{"compound": "bare W(110) as against amorphous HfO2 with 6.7 × 10¹⁴ OH/cm²", "system": "initial uptake of tetrakis(dimethylamido)hafnium after the inhibitor chlorotrimethylsilane (100 Pa; a layer with a one-molecule gap in each cell wherever it stays), partial pressure of the precursor: 10 Pa", "method": "transition-state theory on r²SCAN+rVV10 (no better than guessing on published processes)", "remark": "this method missed its lab check on sticking probabilities; first steps on ideal surfaces, not a film's selectivity; one patch of a glass that a learned potential made; this approach missed its lab check on selectivity; uptake on HfO2 is rough; uptake on W(110) may be too high", "log10 of the uptake rate ratio of W(110) to HfO2 at 150 °C": 0.0, "log10 of the uptake rate ratio of W(110) to HfO2 at 250 °C": 0.0}